At the r²SCAN on HSE06 geometries level, vanadium replacing Si neighboring the H interstitial in 4H-CSi (4H polytype, charge -1, spin 1/2, on the hexagonal site of Si, about Cs symmetry, nucleus: Si with 4 C at 1.85 to 1.89 Å, 3.09 Å from the atom with the most spin, mean of 2 alike) shows a net spin on the atom (in its Voronoi cell) of 0.005 electrons.